First-principles data

gold(I) iodide (Cmcm) | HSE06+D3 | enthalpy of formation 0.1 eV/atom; vs observed: AuI (P42/ncm): formation enthalpy = 0.84 kJ/mol (298 K)
titanium tantalum tungsten oxide Ti3Ta2WO14 (P21/m) | r²SCAN+rVV10 | enthalpy of formation -3.0 eV/atom